Calculated properties

| crystal | space group | case | functional | remark | result |
|---|---|---|---|---|---|
| diamond-cubic Ge | Fd-3m, #227 | substitutional Mn atom, at the measured lattice, charge -1, spin 2, about Cs symmetry, nucleus: Ge with 4 Ge at 2.43 to 2.46 Å, 4.02 Å from the atom with the most spin, mean of 2 alike | hybrid DFT (HSE06) | - | integrated spin magnetization in the atom's Voronoi volume 0.010 electrons; site-projected net spin of s character (PAW sphere) 0.003 electrons; local p-channel spin population (PAW-sphere projection) 0.003 electrons |
| GaF3(01-12) with one added GaF3 unit | - | ligand transfer F* + Hhfac → hfac* + HF, which hands hfac to the added Ga atom (originally bonded to 6 F), 2.01 nm² cell | ωB97M-V//r²SCAN+rVV10 | r2SCAN+rVV10 missed its lab check on barriers; a bond has opened before the start, over an unknown barrier; a lower path may exist; a more strongly bound state lies off this path; a surface atom is also pulled from its site; the barrier may be largely the molecule's release from another site | overall barrier including desorption (largest rise from any state to a later one) 0.80 eV |
| zinc blende GaP | - | Ir substitutional on Ga, N↑ − N↓ equivalent to 0 μB at q = +2 and 1 μB at q = +1 | DD-r²SCAN | such values missed their lab check | 0 K emission peak width (FWHM) for capture of a CBM electron by the +2 charge state 0.15 eV |
| beta-N4Si3 | - | Rh interstitial, charge -3, atom: N with 4 Si at 1.79 to 1.93 Å, 2.8 Å from the defect | PBEsol ΔSCF on r²SCAN geometries | such values missed their lab check; metastable, as the same atoms form a lower defect | N 1s XPS chemical shift vs. the equivalent site in the defect-free crystal -2.94 eV; N 1s XPS chemical shift vs. the mean of all nitrogen sites in the defect-free crystal -2.84 eV |
| gaseous IrF(CO)2 | - | name: dicarbonylfluoroiridium | binary-encounter-Bethe (BEB) theory on G0W0 levels//ωB97X-D3(BJ) | not checked against measurements | peak electron-impact total ionization cross section (TICS) 12.8 Å²; position of the maximum in the electron ionisation cross-section 90 eV |
| polar orthorhombic Hf0.5Zr0.5O2 (space group Pca2_1) with 6.25% of the cations replaced by Al and 6.25% by Ta | - | biaxially strained (-2%) (001) film, single Hf14Zr14Al2Ta2O64 SQS, coherent polarization reversal by exchange of the polar and nonpolar spacer layers | r²SCAN+rVV10 | not checked against measurements | ferroelectric switching barrier 70.9 meV per formula unit; relative energy of the reversed state (initial state = 0, dopants not redistributed) 9.7 meV per formula unit; P_s along c (ΔP/2) 56.9 μC/cm2 |
| monoclinic HfO2 | P2_1/c, #14 | defect pair of a Ta substitutional on Hf and a H interstitial, N↑ − N↓ equivalent to 0 μB at q = 0 and 1 μB at q = -1 | HSE06 + one-dimensional multiphonon theory | near or past the s-wave limit, so it only shows fast capture; such values missed their lab check badly, and real capture can be far faster | σ_n (direct multiphonon, 300 K, q = 0) 2.2e-14 cm²; σ_n (direct multiphonon, 150 K, q = 0) 3.5e-14 cm²; σ_n (direct multiphonon, 450 K, q = 0) 1.6e-14 cm²; nonradiative electron capture coefficient at 300 K, direct multiphonon emission, for a center initially in charge state 0 2.1e-07 cm³/s; activation energy of the electron capture cross-section near 300 K, charge state 0 -0.02 eV |
| Ag | Fm-3m, #225 | Au_Ag at the (111) CTB | r²SCAN (VASP) | - | gold Bader net charge at the nearest site to the fault plane -0.4 e; minimum Au–Ag separation for the site nearest the fault plane 2.906 angstrom; off-center displacement of Au at the site closest to the fault plane 0.00 angstrom; QTAIM charge of Au at a site remote from the fault -0.4 e; distance from Au to its nearest Ag neighbor in the bulk-like region far from the fault 2.906 angstrom; off-center displacement of Au far from the fault 0.00 angstrom |
| atomic F adsorbed on Si-terminated tetragonal WSi2(112) precovered with 4.8 O per nm² | - | 1.24 nm² cell | r²SCAN+rVV10//rev-vdW-DF2 | the same calculation in rev-vdW-DF2 missed its lab check on clean surfaces; the surface itself rearranges | adsorption energy, with more negative values meaning stronger binding -5.99 eV; ΔE_ads relative to the clean surface (positive = weaker adsorption) -0.39 eV |
| C substituting for Si at the Σ5 (210)[001] symmetric tilt grain boundary in fluorite NiSi2 | - | one segregated atom for every 1.30 nm² of boundary | DFT (r2SCAN) | not checked against measurements; the solute relaxes over 1 Å off that site | segregation energy from its most stable form, off the lattice sites beside an empty Si site, in bulk NiSi2 (negative if bound) (most stable site) -2.31 eV |
| AlMe2(OiPr) adsorbed on bare TiN(111), ending in Ti | - | not dissociated, surface concentration 1.08E14 cm-2 | r²SCAN+rVV10 | the program warned about an electronic state; the slab's magnetism is unchecked; the slab's magnetism is probably much exaggerated; at best metastable, as a reacted form is lower in r2SCAN+rVV10 | distortion energy of the surface on adsorption 0.15 eV; adsorbate deformation energy 3.07 eV; E_int between the deformed adsorbate and surface -6.16 eV; ΔE_c,nl on adsorption (nonlocal dispersion term) -0.61 eV |
| amorphous SiO2 with a monoclinic HfO2(001) overlayer | - | O atom (bonded to 2 Si at 1.75 Å and 1 Hf at 2.19 Å; 4.4 Å from the defect's centre; 0.3 Å into the amorphous SiO2 from the interface) at an O vacancy (charge +2; 1.9 Å into the amorphous SiO2 from the interface) in a stack | r²SCAN ΔSCF on HSE06 geometries | atoms' shifts narrowly missed their lab check; one small model of the interface; includes a wider rearrangement of the stack | O 1s CLS vs. the same atom with the defect absent 2.12 eV |
| Ru(10-10) with 6.5 Cl per nm² on its terrace | - | etch step *RuO2Cl + *Cl → RuO2Cl2(g) (the Ru is an adatom, and takes Cl from the terrace), 0.92 nm² cell | r²SCAN+rVV10 | r2SCAN+rVV10's magnetism here may be an artefact; the saddle may be that of another motion | Ru-Cl separation at the saddle point (bond formed in the reaction) 2.38 angstrom; Ru-Cl distance at the transition state, a bond that the reaction breaks, shorter of two 2.75 angstrom; Ru-Cl distance at the transition state, a bond that the reaction breaks, longer of two 3.93 angstrom; ω_imag at the TS, lower bound on its absolute value 55 cm⁻¹ |
| rutile SnO2 | P42/mnm | Ga on Sn's site next to Ga on Sn's site, charge -1, spin 1/2, about Cs symmetry, nucleus: Sn with 6 O at 2.04 to 2.18 Å, 2.18 Å from the atom with the most spin | DD-PBE0 on HSE06 geometries | the isotropic part lacks core polarization | isotropic ¹¹⁹Sn hyperfine coupling constant A_iso 147 MHz; ¹¹⁹Sn dipolar hyperfine coupling T (A∥ = a_iso + 2T) 7.55 MHz |
| isolated neutral Os–Hg atom pair | - | lowest-energy spin-unrestricted solution found | scalar-relativistic CCSD(T) | less sure, as one determinant describes the pair poorly; unlike r2SCAN's | N_α − N_β at R = 2 Å 2 |
| an O vacancy with added N near the interface of amorphous Al2O3 on bixbyite In2O3(001) | - | 1.2 Å into the amorphous Al2O3 from interface 1 | HISS | one site in one model; the passivant doesn't stay bonded at the defect; includes a wider rearrangement of the stack; the same calculation in HSE06 missed its lab check | +5/+4 transition level above the VBM of bixbyite In2O3 1.66 eV |